First-principles data

Task: estimate the GGA-PBEsol result for La3Ag2 in Fmmm.
Answer: V/N 28 Å^3/atom

Task: estimate the GGA-PBEsol result for a two-dimensional crystal of NbSn2S6.
Answer: vacuum work function 5.7 eV

Q: What does HSE12 give for the (001) surface of Cs5AuBr4 in I4/mmm (18.0 Å film)?
A: The electron affinity is 1.5 eV.

Task: estimate the r2SCAN meta-GGA result for a substitutional Bi impurity at the Te site (site 2 of 3) in Mg3Cd2ZnTe6 in P-4m2 (1 out of 24) (remark: doubtful).
Answer: total magnetic moment per cell 1 μ_B and maximum atom-resolved spin moment 0.325 μ_B

Task: estimate the TM result for MgSiPAs in I212121.
Answer: computed max. energy gap near EF 1.267 eV and computed E_gap (HOMO-LUMO) 1.267 eV

Q: What does GGA-PBEsol give for Mg3IrAu2 in P4/mmm?
A: The formation enthalpy is -0.5 eV atom⁻¹.

Task: estimate the GGA-PBEsol result for Co2Ni3Cu in P4/mmm.
Answer: net magnetic moment μ 0.8 μ_B/atom

Q: What does r2SCAN meta-GGA give for a neutral vacant Sc site in LaSc2O4 in Fd-3m (56-atom simulation cell)?
A: The DOS within ~0.4 eV of EF is 0.320 states/eV per atom.